Calculated properties

Crystal	Symmetry	Case	Theory	Remark	Result
TaSiC2	P3m1	As dopant on a C site (As_C) (next to 4 Ta), 1 in 16	DFT (LDA)	doubtful: it includes the strain energy of another functional's geometry	substitution energy E_sub 1.32 eV
Ga4LuIn3O12	R3	-	SevenNet-l3i5 (machine-learned potential)	-	volume per atom 12.1 A^3/atom